chalcopyrite AgInSe2 [I-42d] by r2SCAN => calculated density 5.63 g cm⁻³, signed distance to the hull of all other phases (positive above) -34 meV/atom, cohesive energy (E_coh) 3.12 eV/atom; vs experiment: density = 5.81 g/cm³ (chalcopyrite, X-ray), cohesive energy = 3.122 eV per atom (heat of atomization)
AlGaZnO4 [No. 74] by r2SCAN => calculated density 5.42 g cm⁻³, signed distance to the hull of all other phases (positive above) 8 meV/atom, cohesive energy (E_coh) 5.18 eV/atom